Simulation summary

When Al₃GaP₂As₂ (R3m) is calculated with PBEsol+D3, the volume is 21.6 Å³ per atom.
When BaPtZn (P63/mmc) (+2% uniaxial strain along [11-20]) is calculated with r²SCAN+D3(BJ), the volume is 25.6 Å³ per atom.